NiPd$_2$Au in P4/mmm, tetragonal by DFT-PBEsol => magnetization M 0.24 μB per atom
Cr$_5$Nb$_2$W$_2$O$_{18}$ in P-42$_1$m, tetragonal by r2SCAN+U => computed smallest valence-to-conduction band separation at the same k-point 1.35 eV